Calculated properties

| Crystal | Space group | Functional | Result |
|---|---|---|---|
| BaCa2F6 | Immm | HSE06 | calculated band gap 8.9 eV |
| ScNb4B6 | Cmmm, no. 65 | r²SCAN | density 6.62 g/cm³; energy above competing phases 0 meV/atom; cohesive energy 6.95 eV/atom; states at Fermi level 0.17 per eV per atom |